r²SCAN+rVV10 gives monoclinic RbSc5Te8 [No. 12] a mean Bader charge (Rb) of 0.84 e, a mean Bader charge (Sc) of 1.69 e and a mean Bader charge (Te) of -1.16 e.
r2SCAN meta-GGA gives monoclinic Au2MgO4Pt [No. 10] a mean Bader charge (Mg) of 1.76 e, a mean Bader charge (Pt) of 1.57 e, a mean Bader charge (Au) of 0.46 e and a mean Bader charge (O) of -1.06 e.